Computed values

H3PO4-mediated V–O bond scission in the V2O5 model cluster VO(OH)2-OVO(OH)2 in water, 3 additional explicit water molecules, 1 M etchant, pathway in which the metal first binds the incoming group by PBE0-D3(BJ)/SMD//B3LYP-D4 (remark: this method missed its lab check; the metal has fewer neighbors than in many solids, so may react far more easily than its film; the metal may hold too few waters; ωB97M-V's barriers on metals are below measured ones; forms with a further bridge, which can be much lower, were left out) → Gibbs energy barrier at 25 °C (largest rise from the reactants or any minimum reached first) 57.4 kJ/mol, log10 of the Eyring rate per bond in s⁻¹ (25 °C, 1 mol/L of etchant) 2.7
InGaZnO4 in a low-density amorphous state at 5.24 g/cm³, In atom (neighbours O at 2.10, 2.10, 2.12, 2.19 and 2.23 Å; nearest metal Zn at 2.98 Å; 3.66 Å from the defect) at an O vacancy holding one H (charge 0; as H on metal; the missing O was bonded to 1 In, 1 Ga and 1 Zn; nearest metals Zn at 1.9 Å, In at 2.3 Å, Ga at 3.2 Å, In at 3.7 Å and In at 3.8 Å) by LAK on r2SCAN geometries (remark: not checked against measurements; a learned potential made the glass; it may ionize in a larger cell; the isotropic part lacks core polarization; this form is never the stable one in HSE06) → isotropic ¹¹⁵In hyperfine coupling 436 MHz, principal ¹¹⁵In hyperfine value (smallest in size) 432 MHz, principal ¹¹⁵In hyperfine value (middle in size) 433 MHz, principal ¹¹⁵In hyperfine value (largest in size) 443 MHz
uncovered (0001) face of ruthenium, surface Ru atom (bonded to 9 Ru, and to N of the adsorbate; level with the adsorbate-free surface's top heavy atom; one of 2 alike) beside the adsorbed product of the step SiMe3* → SiMe2* + Me* (earlier: SiMe3(NMe2) dissociates at its bond to NMe2), adsorbed at a surface density of 0.99 × 10¹⁴ per cm² by r2SCAN ΔSCF on r2SCAN+rVV10 geometries (remark: its lab check passed, but had no case like this; the product may have lower forms) → core-level Ru 3d5/2 binding energy (from the Fermi level, calibrated to one measured line) 279.79 eV, core-level Ru 3d5/2 binding-energy shift (relative to the substrate's own line) -0.20 eV, initial-state part of the Ru 3d5/2 shift (relative to the substrate's own line) -0.17 eV, final-state (screening) part of the Ru 3d5/2 shift (relative to the substrate's own line) -0.03 eV
NaCl-type MgO with 2 Be substituted for Mg per 16 formula units, single quasirandom P1 structure, (111) thin film at a biaxial misfit strain of +2%, pseudocubic lattice parameters a ≤ b ≤ c by PBEsol on r2SCAN+rVV10 geometries (remark: not checked against measurements) → mean Born effective charge of Be along a 1.88 e, mean Born effective charge of Be along b 1.88 e, mean Born effective charge of Be along c 1.92 e, mean Born effective charge of Mg along a 1.98 e, mean Born effective charge of Mg along b 1.98 e, mean Born effective charge of Mg along c 1.98 e
CdTe (F-43m), Co on Cd's site at the coherent twin boundary on (111), a rotation twin, charge 0 by r2SCAN → magnetic moment of Co (on the site nearest the fault plane) 2.44 μB, magnetic moment of Co (far from the fault) 2.43 μB
β-Si3N4, osmium incorporated on the silicon sublattice (Os_Si), net magnetization 2 μB (q = +2), 1 μB (q = +1) by HISS (remark: the spin is unsure; such values missed their lab check) → vertical emission energy if radiative (electron capture at charge +2) 5.60 eV, vertical photoionization energy (hole release from charge +2) 1.02 eV
HfF4 (100), reaction Hf* + 4 F* + 4 Si(CH3)3(OCH3)(g) → Hf vacancy + Hf(OCH3)4(g) + 4 SiF(CH3)3(g) at a top Hf atom (originally bonded to 6 F), periodic surface cell, 1.52 nm² in area by RPBE//r2SCAN+rVV10 (remark: r2SCAN+rVV10 missed its lab check on which materials etch) → overall reaction energy per atom removed 0.45 eV
amorphous HfO2 with 6.7 OH per nm², (cyclopentadienyl)tris(dimethylamido)hafnium adsorbed on a full inhibitor layer of butanethiol (bound by BuSH + OH* → C4H9S* + H2O; 3.3 per nm²), less one molecule per cell,, 1.19 nm² cell by r2SCAN+rVV10 (remark: not checked against measurements; one patch of a glass that a learned potential made) → molecular adsorption energy (negative if bound) -0.78 eV
zinc-blende SiGe, boron at an interstitial site (B_i), ordered alloy, total magnetic moment 1 μB for q = 0 and 0 μB for q = -1, metastable configuration for q = -1 by HSE06 (remark: one charge is never the lowest (negative U); a lower electronic state was found; other motions may carry the capture; such barriers missed their lab check, and real ones can be far lower) → Marcus capture barrier (hole capture at charge -1) 0.37 eV
Langmuir–Hinshelwood step cyclo[C(CHCH)CHCHCHCH](a) + O(a) → cyclo[C(CHC)CHCHCHCH](a) + OH(a) over Rh(111) by harmonic transition-state theory on r2SCAN+rVV10//rev-vdW-DF2 (remark: the same calculation in rev-vdW-DF2 missed its lab check on barriers; the slab's lower magnetic state isn't used) → log10 of the forward rate constant in s⁻¹ (200 °C, per site at unit coverages) -0.2, log10 of the forward rate constant in s⁻¹ (300 °C, per site at unit coverages) 2.2, log10 of the forward rate constant in s⁻¹ (400 °C, per site at unit coverages) 3.9, log10 of the backward rate constant in s⁻¹ (300 °C, per site at unit coverages) 3.7
clean (111) facet of Cu, reaction Si(nBu)(OH)3 → Si(nBu)(OH)2* + OH* (Si(nBu)(OH)3 = butyltrihydroxysilane), 0.88 nm² of surface per supercell by r2SCAN+rVV10 (remark: this method missed its lab check on barriers; crowded by its periodic images) → activation barrier (from the adsorbed state) 1.28 eV
gas-phase dissociation InMe2(dmp)⁺ → InMe(dmp) + CH3⁺, dmp: 3-dimethylaminopropyl by ωB97M-V//ωB97X-D3(BJ) (remark: not checked against measurements) → dissociation energy at 0 K 5.55 eV
gas-phase dissociative electron attachment e⁻ + BMeCl2 → BMeCl + Cl⁻ by CCSD(T)//ωB97X-D3(BJ) (remark: not checked against measurements) → thermochemical threshold energy at 0 K 1.66 eV
Si(111) terminated with 1 ML H (one per top Si atom) and loaded with 0.9 HF/nm², periodic surface cell, 1.15 nm² in area by r2SCAN+rVV10 (remark: a rebuilt layer, which a real surface needn't reach; this method missed its lab check on level shifts) → highest occupied level of the slab (relative to vacuum) -5.32 eV, lowest unoccupied level of the slab (relative to vacuum) -3.98 eV
NiAl (#221), B at a vacancy trap on the Al sublattice, 8 Ni and 6 Al around B, counting Al vacancy formation relative to pure Al, B chemical potential set by its α-rhombohedral phase by r2SCAN+rVV10 on rescaled r2SCAN geometries (remark: not checked against measurements) → solution energy (without zero-point energy) 2.31 eV
Cl on O's site in amorphous In-Zn oxide (In:Zn = 1:1), at an O site originally bonded to Zn at 1.93 Å, In at 2.11 Å, In at 2.13 Å, In at 2.62 Å by HSE06 (relaxed in HSE06) (remark: a learned potential made the glass; not checked against measurements; one site in one model; includes a lasting rearrangement of the glass) → reaction energy of filling the O vacancy (negative if favourable) (from ½Cl2, charge 0 when empty and +1 when filled, Fermi level at the conduction band minimum) -2.48 eV, reaction energy of filling the O vacancy (negative if favourable) (from ½Cl2, charge +2 when empty and +1 when filled, Fermi level at the conduction band minimum) -2.48 eV
Mo(110) surface with a 1/2 ML (2×1) oxygen overlayer in threefold sites, C atom (bonded to H and 2 C; C-C 1.39 to 1.46 Å) of intact adsorbed MgCp2, adsorbed at a surface density of 0.89 × 10¹⁴ per cm² by PBEsol ΔSCF on r2SCAN+rVV10 geometries (remark: its lab check passed, but had no case like this; partly dissociated, with a bond stretched by over 18%) → core-level C 1s binding energy (from the Fermi level, calibrated to one measured line) 284.02 eV
uncovered (111) face of aluminum, Mo atom (bonded to 2 O and 2 Cl, and to 2 Al of the surface) of intact adsorbed MoO2Cl2, adsorbed at a surface density of 0.91 × 10¹⁴ per cm² by PBEsol ΔSCF on r2SCAN+rVV10 geometries (remark: its lab check passed, but had no case like this; partly dissociated, with a bond stretched by over 18%; its calibration, in a metal, may not carry over; at best metastable, as a reacted form is lower; less sure for a transition metal in a compound) → core-level Mo 3d5/2 binding energy (from the Fermi level, calibrated to one measured line) 228.49 eV
reaction SiF2N(CH3)2(a) → SiFN(CH3)2(a) + F(a) on RhSi(011) in the MnP structure with Si termination (axes b < a < c) by r2SCAN+rVV10//rev-vdW-DF2 (remark: the same calculation in rev-vdW-DF2 missed its lab check) → activation barrier from the adsorbed reactant 0.76 eV
interstitial O in amorphous In-Ga-Zn oxide (In:Ga:Zn = 3:1:1), at a site where it rests at charge 0 as a peroxide ion, with O bonded to Zn at 1.97 Å, Ga at 2.04 Å, and O bonded to In at 2.09 Å, In at 2.19 Å by HISS (remark: a learned potential made the glass; not checked against measurements, and a related check on crystals missed; one site in one model) → transition level below conduction band (0/-2) 0.73 eV, transition level above valence band (0/-2) 2.34 eV
the gas-phase dissociative ionization e⁻ + IO2 → IO + O⁺ + 2 e⁻ by ωB97M-V//ωB97X-D3(BJ) (remark: not checked against measurements) → thermochemical threshold energy at 0 K 16.00 eV
W(110) with adsorbed BO by RPBE//rev-vdW-DF2 (remark: the same calculation in rev-vdW-DF2 missed its lab check) → formation energy (against BH3(g), H2O(g) and H2(g)) -2.08 eV
wurtzite GaN (P63mc), Mo on Ga's site, charge +3, no free-carrier scattering, 1e20 defects/cm³, 300 K, relaxation-time approximation by HSE06 (partly with r2SCAN force constants) + T-matrix and Boltzmann transport (remark: the same calculation in r2SCAN missed its lab check on dopants that give free carriers; the defect's scattering is probably a little low; from a small supercell, whose images affect the defect strongly) → phonon frequency (below which 50% of the heat is carried) 2.0 THz, phonon mean free path (below which 50% of the heat is carried) 1100 nm
gaseous LaBr2(NH2), name: amidodibromolanthanum by ωB97X-D3(BJ) → La-Br distance (center to ligand) 2.764 Å, La-N distance 2.254 Å, Br-La-Br angle 128 degrees, Br-La-N angle 116 degrees
ceria (CeO2), silicon incorporated on the cerium sublattice (Si_Ce) by DD-RSH-CAM → highest stable charge 4 e, lowest stable charge 0.00 e
4H-SiC (#186), complex formed by chlorine incorporated on the carbon sublattice and the silicon vacancy (Cl_C–V_Si), 4H polytype, charge +2, spin 3/2, on the hexagonal site of Si and the quasi-cubic site of C, about Cs symmetry, nucleus: C with 4 Si at 1.88 to 1.89 Å, 2.9 Å from the atom with the most spin, mean of 3 alike by PBEsol on HSE06 geometries (remark: a state with opposed spins is lower; the ground state is unsure) → isotropic ¹³C hyperfine coupling a 4.98 MHz, axial ¹³C hyperfine coupling b (A∥ = a + 2b) 1.74 MHz, net spin on the atom (in its Voronoi cell) 0.049 electrons
amorphous In-Ga-Zn oxide (In:Ga:Zn = 3:1:2), Ga atom (bonded to 4 O; 2.92 Å from the defect) at interstitial H (charge -1; as H on metal; nearest metals In at 1.7 Å, Ga at 2.9 Å, In at 3.0 Å, In at 3.4 Å and In at 3.4 Å) by HSE06 on r2SCAN geometries (remark: such values missed their lab check; a learned potential made the glass; usually not the lowest form at this charge; the sign means little, as η is near 1) → quadrupole coupling C_Q of ⁷¹Ga -10.1 MHz
dissociation step *CCHCCHC → *CCHC + *CHC on the (0001) facet of Co by harmonic transition-state theory on r2SCAN+rVV10//rev-vdW-DF2 (remark: the same calculation in rev-vdW-DF2 missed its lab check on barriers; its magnetic state may differ from rev-vdW-DF2's; the barrier may be too low, as DFT didn't follow the whole path) → log10 of the forward rate constant in s⁻¹ (200 °C) 1.5, log10 of the forward rate constant in s⁻¹ (300 °C) 3.6, log10 of the forward rate constant in s⁻¹ (400 °C) 5.1, log10 of the backward rate constant in s⁻¹ (300 °C, per site at unit coverages) 4.8
the gas-phase dissociative electron attachment e⁻ + AlH(SiMe3) → AlH⁻ + SiMe3 by ωB97M-V//ωB97X-D3(BJ) (remark: not checked against measurements) → thermochemical threshold energy at 0 K 1.33 eV
InAs (#216), interstitial H at the (110) antiphase boundary, after a lateral shift from the ideal structure, charge state +1 by r2SCAN → Bader charge of H (on the lowest site in the fault) -0.44 e, distance from H to its nearest atom (on the lowest site in the fault) 1.844 Å, Bader charge of H (far from the fault) -0.32 e, distance from H to its nearest atom (far from the fault) 1.534 Å
oxygen vacancy near the interface of a HfO2/SiO2 bilayer on (001)-oriented Si0.5Ge0.5 strained to the lattice parameter of Si, 2.2 Å into the amorphous SiO2 from interface 1, the upper (001) face of Si0.5Ge0.5 against SiO2, at a site bonded to 2 Si by HSE06 (remark: one site in one model) → net spin moment (charge state 0) 0.00 μB, shortest distance across the vacancy, Si-Si (charge state 0) 2.51 Å
gas-phase reaction HfI4 + SiCl(OSiH3)3 → HfClI3 + SiI(OSiH3)3, second reactant: a molecular model of a chloride; surface modeled: silica by transition-state theory with Eckart tunneling on PBE0-D3(BJ)//ωB97X-D3(BJ) (remark: not checked against measurements; another of the model's groups binds in the highest saddle, which may lie too low) → log10 of the rate constant in cm³ molecule⁻¹ s⁻¹ (100 °C, high-pressure limit) -26.1, log10 of the rate constant in cm³ molecule⁻¹ s⁻¹ (200 °C, high-pressure limit) -24.2, log10 of the rate constant in cm³ molecule⁻¹ s⁻¹ (300 °C, high-pressure limit) -22.9, log10 of the rate constant in cm³ molecule⁻¹ s⁻¹ (400 °C, high-pressure limit) -22.0